Q: What does DFT (r2SCAN) give for beta1-PdZn (remark: without LO-TO splitting)?
A: The highest zone-center phonon is 205 cm⁻¹.